Compound, Space group, System, Method, Remark, Result, expt.
hexagonal copper rhenium nitride (CuReN2), P6_3/mmc, share: 15, HSE06 with 15% exact exchange, -, band gap by HSE06 with 15% exact exchange 0.99 eV, -
tetragonal silver tungsten sulfide (Ag2WS4), I-42m, -, r2SCANh, -, calculated least direct gap 2.45 eV; density 4.87 g/cm³; energy above competing phases 69 meV/atom, -
LaZn2Ga2, I4/mmm, compare: mixture, PBEsol against the same mixture, -, energy in PBEsol above the mixture of its competing phases -21 meV per atom, -
elpasolite InAgCs2Cl6, -, -, DFT-HSE06, -, calculated least direct gap 2.43 eV, -
orthorhombic cobalt zinc germanide (CoZnGe), Fddd, -, DFT-r2SCAN, -, energy of formation -0.02 eV/atom, -
NaBe4O2NF2, R-3m, -, r2SCAN+rVV10, -, energy of formation -2.60 eV/atom, -
cubic thallium fluoride (TlF3), Pm-3m, -, DFT-r2SCAN, -, density 5.43 g/cm³; energy above competing phases 72 meV/atom; cohesive energy 3.11 eV/atom, TlF3 (Pnma): density = 8.65 g/cm³ (298 K)
Ba2Co2Al2F3, P4/nmm, no spin, DFT-r2SCAN, -, shear modulus 37 GPa; Young's modulus 94.9 GPa, -
tetragonal cesium manganese telluride (CsMnTe2), I-4m2, -, r2SCAN+rVV10, -, energy of formation -0.76 eV/atom, -
τ-AlMn, P4/mmm, -, DFT-PBE, -, net moment 1.17 μB/atom, -
tetragonal magnesium manganese oxide (MgMn7O8), P-42m, -, r2SCAN+U, -, largest atomic moment 4.03 μB; magnetisation 0.28 T; lead of parallel spins over the best other order -162 meV per magnetic atom, -
MnNi2Pt, P4/mmm, -, r2SCAN with spin-orbit coupling in second variation, -, anisotropy constant K in r2SCAN -0.64 MJ/m³; anisotropy energy per magnetic atom in r2SCAN -0.067 meV; orbital moment of the most magnetic atom in r2SCAN 0.010 μB, -
HfGeF8, Cccm, -, DFT-HSE06, -, calculated band gap 8.45 eV, -
rhombohedral potassium nickel oxide (KNi2O3), R-3m, -, r2SCAN+rVV10, the magnetic order is undecided, largest atomic moment 0.32 μB; magnetisation 0.00 T; size of the spin polarisation at Fermi level 100 %; lead of parallel spins over the best other order 0.0 meV per magnetic atom, -
orthorhombic iron fluoride (FeF4), Fdd2, -, r2SCAN+U, -, largest altermagnetic splitting 0.33 eV; mean altermagnetic splitting 0.045 eV; lead of the best altermagnetic order over the best other 4.2 meV per magnetic atom, -
monoclinic strontium lanthanum titanium oxide (SrLaTiO4), C2/m, -, DFT-r2SCAN, -, energy of formation -3.38 eV/atom, -